Simulation summary

We ran GGA-PBEsol on a neutral Ga-on-Mo antisite in MoNi9Ga2 (space group P4/mmm) (48-atom cell, from the pure elements) and found that its formation energy is -1.02 eV. We ran GGA-PBEsol on neutral Ga on the Sn site in Ga6AlSn (space group P4/mmm, #123) (vs. pure elements, 32 atoms/cell) and found that its formation energy is -0.06 eV. We ran GGA-PBEsol on a neutral Ge vacancy in Sc4GeSe3 (space group I4/mmm) (32-atom cell, from the pure elements) and found that its formation energy is 2.64 eV. We ran PET-OMat-S (machine-learned potential) on a neutral Ni interstitial in Y2Ni4ZnAs3 (space group P-4m2) (30-atom cell, from the pure elements) and found that its formation energy is 1.94 eV.